Simulation summary

rev-vdW-DF2 run on Ca2 Ir1 La1 Sr1 (space group No. 123) finished: near-Fermi-level density of states (DOS, window half-width ≈ 0.4 eV) = 0.751 states/eV per atom
SCAN+rVV10 run on cristobalite-type GeO2(101) slab (space group No. 92), 8.2 Å thick (remark: doubtful: it includes the strain energy of another functional's geometry) finished: surface energy γ = 0.6 J/m^2
BEEF-vdW run on In1 Nb4 Se4 Te4(001) slab (space group No. 216), 16.5 Å thick (remark: doubtful: it includes the strain energy of another functional's geometry) finished: surface energy γ = 0.2 J/m^2
AM05 run on Ge2 Ni1 Zr2 (space group No. 12), Pd_{Ni} center, 1 out of 6 finished: near-Fermi-level density of states (DOS, window half-width ≈ 0.4 eV) = 0.534 states/eV per atom
HISS run on Al3 Ru2 (space group No. 139), As_{Al} center (next to 6 Al and 8 Ru), 3.7% As-doped finished: near-Fermi-level density of states (DOS, window half-width ≈ 0.4 eV) = 0.170 states/eV per atom
MS0 run on Cr1 Ru5 Si4 (space group No. 123) (remark: not the ground state; doubtful: it includes the strain energy of another functional's geometry) finished: formation energy from the elements = -0.5 eV per atom
HISS run on Eu1 Ge1 Li2 S4(100) slab (space group No. 121), 9.7 Å thick finished: electron affinity = 3.9 eV
rVV10 run on At3 Sb1 (space group No. 148) finished: volume per atom = 44 Å³ per atom
DFT-HSE06 run on Co1 Mo2 Ni2 Si4(11-20) slab (space group No. 164), 7.5 Å thick finished: calculated energy band gap = 0.0 eV
DFT-HSE06 run on 3R-CuInO2, S_{O} center, 12.5% S-doped finished: calculated largest spacing between adjacent energy levels near the Fermi level = 1.718 eV, calculated HOMO-LUMO energy gap ΔE_HL = 1.718 eV
DFT (LDA) run on 1T-SiTe2 (space group No. 164) finished: near-Fermi-level density of states (DOS, window half-width ≈ 0.4 eV) = 0.475 states/eV per atom
DFT-r2SCAN run on Zr4TiZn (space group Cmmm), neutral Zr vacancy (site 1 of 2), 36-atom cell finished: mean outward displacement of first-shell atoms from the defect site = -0.021 Å, displacement d_max of the most displaced host atom = 0.315 Å
DFT-PBEsol run on B3 Ti2 (space group No. 63), B_{i}^0 center, 50-atom host supercell finished: near-Fermi-level density of states (DOS, window half-width ≈ 0.4 eV) = 0.316 states/eV per atom
DFT-r2SCAN run on Pd4 Ru1 Sc5 (space group No. 123) finished: a-axis length = 3.261 Å, c = 16.47 Å, mass density = 7.123 g/cm^3, mean NN distance = 2.816 Å, shortest interatomic distance d_min = 2.766 Å
DFT (LDA) run on CsBr, (10-10) film, about 13 Å thick finished: electron affinity = 0.7 eV
DFT-HSE06 run on YCoGe (space group P4/nmm), neutral Y vacancy, 24-atom cell, from the pure elements (remark: doubtful: it includes the strain energy of another functional's geometry) finished: formation energy = 3.8 eV